First-principles data

When Ru<sub>3</sub>PtAl<sub>4</sub> (Pmmm) (in the unit cell of Ru<sub>3</sub>NiAl<sub>4</sub>) is calculated with BLYP, the DOS within ~0.2 eV of E<sub>F</sub> is 0.481 states/eV per atom. When ZrRh2Li (P4/mmm) is calculated with PBEsol, the DOS within ~0.2 eV of E<sub>F</sub> is 0.455 states/eV per atom and the mean carrier speed at the Fermi energy is 5.024 10⁵ m/s. We ran optB88-vdW on HfRu2Ga (P4/mmm) and found that its DOS within ~0.2 eV of E<sub>F</sub> is 0.562 states/eV per atom and its mean carrier speed at the Fermi energy is 4.411 10⁵ m/s. We ran r2SCAN on fluorite-type nickel disilicide (+2.25% (110) biaxial strain) and found that its DOS within ~0.2 eV of E<sub>F</sub> is 0.283 states/eV per atom, its mean carrier speed at the Fermi energy is 6.525 10⁵ m/s, its strain energy E<sub>s</sub> is 11.45 meV atom⁻¹ and its mean biaxial stress (tension positive) is 5.890 GPa.